r2SCAN run on Al5As3Se3 [Pmm2] finished: volume per atom = 24.0 Å³ per atom